Task: estimate the r²SCAN+rVV10 result for Ru substituting for Co in Nb2CoNi3 (P63/mmc) (1 in 6).
Answer: density of states within about 0.4 eV of the Fermi energy 1.203 states/eV per atom, spin polarisation near the Fermi level 1.38 % and maximum spin magnetic moment on a single atom 1.640 μB

Q: What does HSE give for germanium ditelluride (P-3m1, trigonal)?
A: The density of states within about 0.4 eV of the Fermi energy is 0.500 states/eV per atom.

Task: estimate the WC result for In substituting for Mg in MgRh2Si (P4/mmm) (1 in 8).
Answer: density of states within about 0.4 eV of the Fermi energy 0.311 states/eV per atom

Q: What does GGA-PBEsol give for nitrogen replacing boron (N_B) in Mg2Rh5B4 (magnesium rhodium boride) (Fmmm, orthorhombic) (8.33% N substitution)?
A: The density of states within about 0.4 eV of the Fermi energy is 0.210 states/eV per atom.

Q: What does r²SCAN give for BaIrRhB2 (I-4m2)?
A: The density of states within about 0.4 eV of the Fermi energy is 0.249 states/eV per atom.

Q: What does GGA-PBEsol give for aluminum replacing gallium (Al_Ga) (5-fold site) in Ca-Ir-Zn-Ga compound Ca2Ir4ZnGa3 (P-4m2, tetragonal) (6.67% Al substitution)?
A: The density of states within about 0.4 eV of the Fermi energy is 0.404 states/eV per atom.

Task: estimate the GGA-PBEsol result for a neutral copper-on-zinc antisite (Cu_Zn) (site 3 of 3) in Cu-Zn-In compound Cu6Zn6In (C2/m, monoclinic) (calculated in a cell of 26 atoms).
Answer: density of states within about 0.4 eV of the Fermi energy 0.247 states/eV per atom

Task: estimate the HSE result for a neutral scandium-on-palladium antisite (Sc_Pd) in Sc-Rh-Pt-Pd compound Sc4RhPt2Pd (R-3m, rhombohedral) (calculated in a cell of 32 atoms).
Answer: density of states within about 0.4 eV of the Fermi energy 0.547 states/eV per atom

Task: estimate the optPBE-vdW result for Ba4RhP (barium rhodium phosphide) (P-1, triclinic).
Answer: density of states within about 0.4 eV of the Fermi energy 0.680 states/eV per atom

Q: What does HSEsol give for Co6Pd (P-3m1)?
A: The density of states within about 0.4 eV of the Fermi energy is 0.234 states/eV per atom, the spin polarisation near the Fermi level is -7.40 % and the maximum spin magnetic moment on a single atom is 2.269 μB.

Task: estimate the DFT-LDA result for silicon replacing gallium (Si_Ga) in Mg-Ga-Al compound Mg2Ga2Al3 (C2/m, monoclinic) (substitution level 1/8).
Answer: density of states within about 0.4 eV of the Fermi energy 0.301 states/eV per atom

Task: estimate the r²SCAN+rVV10 result for a neutral vacant silicon site (Va_Si) in Sr2IrCoSi2 (strontium iridium cobalt silicide) (P-4m2, tetragonal) (calculated in a cell of 24 atoms).
Answer: density of states within about 0.4 eV of the Fermi energy 0.619 states/eV per atom

Q: What does BLYP give for Ba2Ir3O9 (barium iridium oxide) (I23, cubic)?
A: The density of states within about 0.4 eV of the Fermi energy is 0.547 states/eV per atom.

Task: estimate the GGA-PBEsol result for a neutral vacant chromium site (Va_Cr) in LaCr6S8 (lanthanum chromium sulfide) (R-3, rhombohedral) (calculated in a cell of 30 atoms) (remark: doubtful).
Answer: density of states within about 0.4 eV of the Fermi energy 0.556 states/eV per atom, spin polarisation near the Fermi level -0.62 %, total spin moment ms of the cell 0.431 μB and maximum spin magnetic moment on a single atom 1.472 μB

In experiments on Fe3Al (D03, Fm-3m), the ordered moment is 1.46 μB (for Fe, 298 K, A site, neutron diffraction).
Q: What does rMS-RPBEl give for triiron aluminide (P4/mmm, tetragonal)?
A: The density of states within about 0.4 eV of the Fermi energy is 0.680 states/eV per atom, the spin polarisation near the Fermi level is -26.60 % and the maximum spin magnetic moment on a single atom is 2.481 μB.

Task: estimate the r²SCAN+D3(BJ)+SOC result for tungsten replacing iridium (W_Ir) (site 1 of 2) in Ta-Ir compound TaIr (Pmma, orthorhombic) (substitution level 1/12).
Answer: density of states within about 0.4 eV of the Fermi energy 0.735 states/eV per atom

Task: estimate the rVV10 result for niobium replacing tantalum (Nb_Ta) in Ta2WVS8 (tantalum tungsten vanadium sulfide) (P-6m2, hexagonal) (substitution level 1/6).
Answer: density of states within about 0.4 eV of the Fermi energy 0.444 states/eV per atom, spin polarisation near the Fermi level -12.24 % and maximum spin magnetic moment on a single atom 0.866 μB

Q: What does MS-PBEl give for Ru7B3 (P63mc)?
A: The density of states within about 0.4 eV of the Fermi energy is 0.814 states/eV per atom.

Q: What does vdW-DF2 give for a neutral vacant oxygen site (Va_O) (next to 4 Bi) in BaBi4O6Cl2 (I4/mmm, tetragonal) (calculated in a cell of 26 atoms)?
A: The density of states within about 0.4 eV of the Fermi energy is 0.206 states/eV per atom.

Task: estimate the N12 result for Ba6ScPbO2 (Fm-3m) (remark: doubtful: the average over energy may be far from the value at the Fermi level itself, and can even change the other way).
Answer: density of states within about 0.4 eV of the Fermi energy 1.149 states/eV per atom

Task: estimate the r²SCAN result for zirconium replacing hafnium (Zr_Hf) in Hf-Ni-Al compound Hf2NiAl3 (P6_3/mmc, hexagonal) (substitution level 1/12).
Answer: density of states within about 0.4 eV of the Fermi energy 0.776 states/eV per atom

Q: What does OFR2 give for the Pt-Pd-Al compound PtPd2Al (Fmmm, orthorhombic)?
A: The density of states within about 0.4 eV of the Fermi energy is 0.587 states/eV per atom.

Q: What does vdW-DF-cx give for the Hf-Li-Au-Hg compound HfLi3AuHg (P3m1, trigonal)?
A: The density of states within about 0.4 eV of the Fermi energy is 0.538 states/eV per atom.

Q: What does r²SCAN+rVV10 give for the Mn-Co-Al compound MnCoAl12 (Amm2, orthorhombic)?
A: The density of states within about 0.4 eV of the Fermi energy is 0.311 states/eV per atom.